Task: estimate the DD-RSH-CAM with spin-orbit coupling result for CaGe3S4 (Pm).
Answer: calculated lowest direct band-to-band transition energy minus band gap in DD-RSH-CAM 0.03 eV

Task: estimate the r2SCAN meta-GGA result for ZrCoSi₃ (Cmmm).
Answer: modulus of rigidity 102 GPa and modulus of elasticity in tension 252 GPa